DFT results

Formula	Case	Theory	Remark	C_Q(¹⁷O) [MHz]	EFG tensor asymmetry
amorphous InGaZnO4 (cooled at 270 K/ps)	O atom (bonded to 2 In and 1 Ga; 2.64 Å from the defect) at an O vacancy (charge 0; the missing O was bonded to 2 In, 1 Ga and 1 Zn; nearest metals Ga at 1.6 Å, In at 1.9 Å, Zn at 2.0 Å, In at 2.3 Å and In at 3.6 Å)	DFT (r2SCAN)	such values missed their lab check; a learned potential made the glass	6.36	0.36